DFT results

DFT (r2SCAN) gives Tl3V5O14 [P31m, No. 157] a bulk modulus of 44 GPa.
r2SCAN+rVV10 gives Cs2ReIBr5 [I4mm, No. 107] an energy above hull of 7 meV/atom, a cohesive energy of 3.25 eV/atom, a density of 5.16 g/cm³ and a formation energy with spin-orbit coupling of -1.195 eV/atom.
DFT (r2SCAN) gives V2CrNiIr2Al2 [P-4m2, No. 115] a field gradient Vzz (Al) of -0.77 ×10²¹ V/m², a field gradient's asymmetry (Al) of 0.57, a quadrupole coupling size (Al) of 2.74 MHz and a highest NQR line (Al) of 0.778 MHz.
DFT (r2SCAN) predicts that La2PdPt4Sb3 [P-4m2, No. 115] has a density of 11.5 g/cm³.
r2SCAN+rVV10 predicts that iridium ditelluride (IrTe2) [P-3m1, No. 164] has an elastic constant (C11) of 134 GPa, an elastic constant (C12) of 78.1 GPa, an elastic constant (C13) of 34.7 GPa, an elastic constant (C33) of 67.6 GPa, an elastic constant (C44) of 25.8 GPa and an elastic constant (C14) of -9.5 GPa.
DFT (r2SCAN) gives Hf2NiPd3Al2 [P3m1, No. 156] a nearest neighbours (Ni–Al) of 2.50 Å, a nearest neighbours (Pd–Al) of 2.55 Å, a nearest neighbours (Hf–Pd) of 2.74 Å and a nearest neighbours (Hf–Ni) of 2.75 Å.
DFT (r2SCAN) gives Ba5Si2N6 [C2/m, No. 12] a mean Bader charge (Ba) of 1.37 e, a mean Bader charge (Si) of 3.04 e and a mean Bader charge (N) of -2.16 e.
r2SCAN+U shifted to the HSE06 gap predicts that Ra2YMoO6 [Immm, No. 71] has a refractive index at long wavelengths of 2.27, an electronic permittivity of 5.13, a refractive index at 589 nm of 2.42, a birefringence at long wavelengths of 0.048, a birefringence at 589 nm of 0.696 and an onset of direct absorption at 1 per μm of 1.59 eV.
DFT (r2SCAN) gives LuCm3V4O16 [C222, No. 21] an electrons per atom (filled shells, Lu 5d) of 1.1, a band centre from the valence band top (filled shells, Lu 5d) of -3.36 eV, an electrons per atom (filled shells, Lu 4f) of 14, a band centre from the valence band top (filled shells, Lu 4f) of -2.49 eV, an electrons per atom (filled shells, Cm 6d) of 1.1 and a band centre from the valence band top (filled shells, Cm 6d) of -3.36 eV.
DFT (r2SCAN) predicts that BaCaMg2Sn2 [P-3m1, No. 164] has a reflectance (450 nm) of 49 %, a reflectance (550 nm) of 50 %, a reflectance (633 nm) of 50 % and a reflectance (650 nm) of 50 %.
DFT (r2SCAN) predicts that Ag4AuGa [Amm2, No. 38] has a states at Fermi level with spin-orbit coupling of 0.25 per eV per atom.
DFT (r2SCAN) gives SrCa3Au [P21/m] a states at the Fermi level of 0.76 per eV per atom.
DFT (r2SCAN) predicts that Na2MgHfO4 [P2/m] has an energy above hull of 39 meV/atom, a cohesive energy of 5.54 eV/atom, a density of 5.65 g/cm³ and a formation energy with spin-orbit coupling of -2.839 eV/atom.
DFT (r2SCAN) gives BaCoIn6 [P4/mmm] a states at the Fermi level of 0.27 per eV per atom.
DFT (r2SCAN) gives Na2Ca4ZrNbSi4O17F [P21, No. 4] an electron mass (along b) of 40 m_e.
DFT (r2SCAN) predicts that YAuZn2 [Cmcm, No. 63] has a mean Bader basin volume (Y) of 15.8 Å³, a mean Bader basin volume (Au) of 25.8 Å³ and a mean Bader basin volume (Zn) of 16.8 Å³.